First-principles data

Within TM, GaAlGeO5 [Cmc2_1] (remark: doubtful: it includes the strain energy of another functional's geometry) is found to have a ΔH_mix relative to Ga2GeO5 (Cmcm) and Al2GeO5 (Cmcm) of 4.951 meV per atom.